We ran PBE0-D3(BJ)/SMD//B3LYP-D4 on the aqueous cleavage of the Si-N bond of Si(OH)2-NH in the ring Si(OH)2NH(SiH2NH) (a cluster model of silicon nitride) by water (associative reaction in pure water with 3 more waters included explicitly) (remark: this method missed its lab check; the change with temperature is unreliable; ωB97M-V's Si-N barriers are far below those from measured etch rates) and found that its log10 of the Eyring rate per bond in s⁻¹ (80 °C, in pure water) is 5.0 and its log10 of the Eyring rate per bond in s⁻¹ (160 °C, in pure water) is 4.8.
We ran PBE0-D3(BJ)/SMD//B3LYP-D4 on the aqueous cleavage of the Si-N bond of Si(OH)3-NH2 (a cluster model of silicon nitride) by water (helped by NH3) (3 further explicit waters, etchant at 1 mol/L, associative path) (remark: this method missed its lab check; the change with temperature is unreliable; ωB97M-V's Si-N barriers are far below those from measured etch rates) and found that its log10 of the Eyring rate per bond in s⁻¹ (80 °C, 1 mol/L of etchant) is 5.0.
We ran LC-ωPBE-D3(BJ)/SMD//B3LYP-D4 on OH⁻-induced splitting of In(OH)2(H2O)-NHIn(OH)2(H2O) (InN model cluster) at its In–N bond under aqueous conditions (hydrolysis reaction, 3 additional explicit waters, etchant concentration 1 mol/L) (remark: this method missed its lab check; the change with temperature is unreliable; the metal has fewer neighbors than in many solids, so may react far more easily than its film; the metal may hold too few waters; ωB97M-V's barriers on metals are below measured ones; forms with a further bridge, which can be much lower, were left out) and found that its log10 of the Eyring rate per bond in s⁻¹ (80 °C, 1 mol/L of etchant) is 4.5.
We ran r2SCAN-D4/SMD//B3LYP-D4 on the aqueous cleavage of the Zn-O bond of Zn(OH)(H2O)2-OZn(OH)(H2O)2 (a cluster model of an oxide of In, Ga, Zn or Sn, such as IGZO or ITO) by H2O2 (keeping its O-O bond) (3 additional explicit water molecules, 1 M etchant, pathway in which the metal first binds the incoming group) (remark: this method missed its lab check; the change with temperature is unreliable; the metal has fewer neighbors than in many solids, so may react far more easily than its film; the metal may hold too few waters; ωB97M-V's barriers on metals are below measured ones; forms with a further bridge, which can be much lower, were left out) and found that its log10 of the Eyring rate per bond in s⁻¹ (80 °C, 1 mol/L of etchant) is 9.0.
When the attack of aqueous OH⁻ on the SiGe cluster model Si(GeH3)2(OH)-SiH3 with cleavage of the Si–Si bond (associative attack at 1 molar etchant, with 3 more water molecules included explicitly) is calculated with ωB97M-V/C-PCM//B3LYP-D4 (remark: this method missed its lab check; the change with temperature is unreliable), the log10 of the Eyring rate per bond in s⁻¹ (80 °C, 1 mol/L of etchant) is 5.6.
We ran PBE0-D3(BJ)/SMD//B3LYP-D4 on the aqueous cleavage of the Si-N bond of SiH3-NHSiH3 (a cluster model of hydrogen-rich nitride or polysilazane) by H3PO4 (3 further explicit waters, etchant at 1 mol/L, direct path with no adduct) (remark: this method missed its lab check; the change with temperature is unreliable; ωB97M-V's Si-N barriers are far below those from measured etch rates) and found that its log10 of the Eyring rate per bond in s⁻¹ (80 °C, 1 mol/L of etchant) is 3.5 and its log10 of the Eyring rate per bond in s⁻¹ (160 °C, 1 mol/L of etchant) is 3.4.
When the aqueous oxidation of the Si-C bond of SiF3-CH3 (a cluster model of a low-k organosilicate) by H2O2 with F⁻ (stepwise oxidation by 1 molar preassociated etchant with 3 added explicit waters) is calculated with PBE0-D3(BJ)/SMD//B3LYP-D4 (remark: this method missed its lab check; the change with temperature is unreliable), the log10 of the Eyring rate per bond in s⁻¹ (80 °C, 1 mol/L of preassociated etchant) is -6.7.
We ran LC-ωPBE-D3(BJ)/SMD//B3LYP-D4 on the reaction of H3O⁺(aq) with the SiGe model cluster SiH2(GeH3)-GeH3 that hydrolyzes the Si–Ge bond (direct reaction in 1 M etchant without forming an adduct, 3 extra explicit solvent waters) (remark: this method missed its lab check; the change with temperature is unreliable; probably too high, as the hydronium must stay beside the bond; ωB97M-V's barriers for Ge and SiGe are far above those from measured etch rates) and found that its log10 of the Eyring rate per bond in s⁻¹ (80 °C, 1 mol/L of etchant) is -15.0 and its log10 of the Eyring rate per bond in s⁻¹ (160 °C, 1 mol/L of etchant) is -11.7.
When the aqueous cleavage of the Si-N bond of SiF3-NHSiH3 (a cluster model of silicon nitride) by F⁻ with NH4⁺ (3 further explicit waters, etchant at 1 mol/L, its parts already together, associative path) is calculated with PBE0-D3(BJ)/SMD//B3LYP-D4 (remark: this method missed its lab check; the change with temperature is unreliable; ωB97M-V's Si-N barriers are far below those from measured etch rates), the log10 of the Eyring rate per bond in s⁻¹ (80 °C, 1 mol/L of preassociated etchant) is 6.5.
We ran PBE0-D3(BJ)/SMD//B3LYP-D4 on the Ge-H cleavage reaction between F⁻(aq) and the GeH(SiH3)F-H cluster model of SiGe (associative attack at 1 molar etchant, with 3 more water molecules included explicitly) (remark: this method missed its lab check; the change with temperature is unreliable; ωB97M-V's barriers for Ge and SiGe are far above those from measured etch rates) and found that its log10 of the Eyring rate per bond in s⁻¹ (80 °C, 1 mol/L of etchant) is -8.7.
We ran PBE0-D3(BJ)/SMD//B3LYP-D4 on the aqueous oxidation of the Si-Si bond of Si(OSiH3)(SiH3)(OH)-SiH3 (a cluster model of silicon with oxygen) by HO2⁻ (multistep oxidation in 1 M etchant with 3 extra explicit solvent waters) (remark: this method missed its lab check; the change with temperature is unreliable) and found that its log10 of the Eyring rate per bond in s⁻¹ (80 °C, 1 mol/L of etchant) is 7.1.
We ran PBE0-D3(BJ)/SMD//B3LYP-D4 on hydrolytic cleavage of the silicon–oxygen bond of the SiO2 model compound Si(OSiH3)(OH)2-OSiH3 facilitated by aqueous HF (associative attack at 1 molar etchant, with 3 more water molecules included explicitly) (remark: this method missed its lab check; the change with temperature is unreliable) and found that its log10 of the Eyring rate per bond in s⁻¹ (80 °C, 1 mol/L of etchant) is -2.1.
When the bond-cleaving attack of HF, accompanied by H3PO4, on the Si–N bond of the Si3N4 cluster model SiF3-N(SiH3)2 in water (extra explicit H2O: 3, etchant: 1 mol/L, preassociated, mechanism: associative) is calculated with LC-ωPBE-D3(BJ)/SMD//B3LYP-D4 (remark: this method missed its lab check; the change with temperature is unreliable; ωB97M-V's Si-N barriers are far below those from measured etch rates), the log10 of the Eyring rate per bond in s⁻¹ (80 °C, 1 mol/L of preassociated etchant) is 5.4 and the log10 of the Eyring rate per bond in s⁻¹ (160 °C, 1 mol/L of preassociated etchant) is 5.6.
We ran PBE0-D3(BJ)/SMD//B3LYP-D4 on the aqueous cleavage of the Si-Ge bond of SiH2(GeH3)-GeH3 (a cluster model of SiGe) by NH2O⁻ (3 further explicit waters, etchant at 1 mol/L, associative path) (remark: this method missed its lab check; the change with temperature is unreliable; ωB97M-V's barriers for Ge and SiGe are far above those from measured etch rates) and found that its log10 of the Eyring rate per bond in s⁻¹ (80 °C, 1 mol/L of etchant) is 2.4.
We ran r2SCAN-D4/SMD//B3LYP-D4 on the cleavage of the Sc–N bond by aqueous F⁻ in the Sc(OH)2(H2O)-NHSc(OH)2(H2O) cluster model of ScN (3 additional explicit water molecules, 1 M etchant, pathway in which the metal first binds the incoming group) (remark: this method missed its lab check; the change with temperature is unreliable; the metal has fewer neighbors than in many solids, so may react far more easily than its film; the metal may hold too few waters; ωB97M-V's barriers on metals are below measured ones; forms with a further bridge, which can be much lower, were left out) and found that its log10 of the Eyring rate per bond in s⁻¹ (80 °C, 1 mol/L of etchant) is 7.3.
When the breaking of the Si-N bond by F⁻(aq) in silicon nitride modeled as the cluster Si(NHSiH3)(NH2)2-NH2 (associative attack at 1 molar etchant, with 3 more water molecules included explicitly) is calculated with r2SCAN-D4/SMD//B3LYP-D4 (remark: this method missed its lab check; the change with temperature is unreliable; ωB97M-V's Si-N barriers are far below those from measured etch rates), the log10 of the Eyring rate per bond in s⁻¹ (80 °C, 1 mol/L of etchant) is 1.8.
When Ge–Si bond cleavage in GeH(GeH3)2-SiH3 (a cluster model of SiGe) by HF in aqueous solution (direct reaction in 1 M etchant without forming an adduct, 3 extra explicit solvent waters) is calculated with r2SCAN-D4/SMD//B3LYP-D4 (remark: this method missed its lab check; the change with temperature is unreliable; ωB97M-V's barriers for Ge and SiGe are far above those from measured etch rates), the log10 of the Eyring rate per bond in s⁻¹ (80 °C, 1 mol/L of etchant) is -16.4.
When SiGe cluster model Ge(SiH3)2F-H undergoing Ge-H oxidation by H2O2 in water (multistep oxidation in 1 M etchant with 3 extra explicit solvent waters) is calculated with ωB97M-V/C-PCM//B3LYP-D4 (remark: this method missed its lab check; the change with temperature is unreliable; probably too high, as this functional overestimates saddles with a long O-O bond; ωB97M-V's barriers for Ge and SiGe are far above those from measured etch rates), the log10 of the Eyring rate per bond in s⁻¹ (80 °C, 1 mol/L of etchant) is -9.7.
When the aqueous cleavage of the Ga-N bond of Ga(OH)2(H2O)-NHGa(OH)2(H2O) (a cluster model of GaN) by water (3 further explicit waters, in pure water, hydrolysis) is calculated with LC-ωPBE-D3(BJ)/SMD//B3LYP-D4 (remark: this method missed its lab check; the change with temperature is unreliable; the metal has fewer neighbors than in many solids, so may react far more easily than its film; the metal may hold too few waters; ωB97M-V's barriers on metals are below measured ones; forms with a further bridge, which can be much lower, were left out), the log10 of the Eyring rate per bond in s⁻¹ (80 °C, in pure water) is 2.6 and the log10 of the Eyring rate per bond in s⁻¹ (160 °C, in pure water) is 3.0.
When the aqueous cleavage of the Si-N bond of Si(NH2)3-N(SiH3)2 (a cluster model of silicon nitride) by HO2⁻ (keeping its O-O bond) (associative attack at 1 molar etchant, with 3 more water molecules included explicitly) is calculated with ωB97M-V/C-PCM//B3LYP-D4 (remark: this method missed its lab check; the change with temperature is unreliable; ωB97M-V's Si-N barriers are far below those from measured etch rates), the log10 of the Eyring rate per bond in s⁻¹ (80 °C, 1 mol/L of etchant) is -0.1.
We ran PBE0-D3(BJ)/SMD//B3LYP-D4 on the reaction Si(OH)3-OSiH3 + HF + HCl (aq, Si-O cleavage, SiO2 cluster model) (extra explicit H2O: 3, etchant: 1 mol/L, preassociated, mechanism: associative) (remark: this method missed its lab check; the change with temperature is unreliable) and found that its log10 of the Eyring rate per bond in s⁻¹ (80 °C, 1 mol/L of preassociated etchant) is 2.3.
We ran r2SCAN-D4/SMD//B3LYP-D4 on the aqueous cleavage of the Si-N bond of Si(OH)2-NH in the ring Si(OH)2NH(SiH2NH)2 (a cluster model of silicon nitride) by OH⁻ (3 further explicit waters, etchant at 1 mol/L, associative path) (remark: this method missed its lab check; the change with temperature is unreliable; ωB97M-V's Si-N barriers are far below those from measured etch rates) and found that its log10 of the Eyring rate per bond in s⁻¹ (80 °C, 1 mol/L of etchant) is 4.6.
We ran LC-ωPBE-D3(BJ)/SMD//B3LYP-D4 on Ge–Sn bond cleavage in GeH2(OH)-SnH3 (a cluster model of GeSn) by HF in aqueous solution (associative attack at 1 molar etchant, with 3 more water molecules included explicitly) (remark: this method missed its lab check; the change with temperature is unreliable) and found that its log10 of the Eyring rate per bond in s⁻¹ (80 °C, 1 mol/L of etchant) is -7.2.
When the oxidation of the Ge–Ge bond in the germanium cluster model GeH(GeH3)2–GeH3 by HO2⁻ in aqueous solution (3 extra explicit waters, c(etchant) = 1 mol/L, oxidation in one step) is calculated with r2SCAN-D4/SMD//B3LYP-D4 (remark: this method missed its lab check; the change with temperature is unreliable; ωB97M-V's barriers for Ge and SiGe are far above those from measured etch rates), the log10 of the Eyring rate per bond in s⁻¹ (80 °C, 1 mol/L of etchant) is -0.5.